DFT results

At the DFT (PBE) level, Cd3SSeTe (space group Cc) (remark: doubtful: it includes the strain energy of another functional's geometry) shows an energy per atom referenced to the Cm-ordered phase with 71% unlike pairs of -0.493 meV per atom.